Task: estimate the HSE06 on r2SCAN geometries result for a Zn atom (bonded to 4 O at 1.90 to 2.06 Å) (the lower in coupling of 2 such) in amorphous oxide with a metal composition of In:Ga:Zn = 2:1:3 (undefected host, quenched structure no. 5) (remark: such values missed their lab check; a learned potential made the glass).
Answer: quadrupole coupling C_Q of ⁶⁷Zn 19.0 MHz

Q: What does r2SCAN meta-GGA give for a Zn atom (bonded to 4 O at 1.92 to 2.02 Å) in amorphous Ga-Zn mixed oxide with a molar Ga-to-Zn ratio of 1:5 (undefected host, quenched structure no. 3) (remark: such values missed their lab check; a learned potential made the glass)?
A: The quadrupole coupling C_Q of ⁶⁷Zn is 19.5 MHz and the field-gradient asymmetry η is 0.43.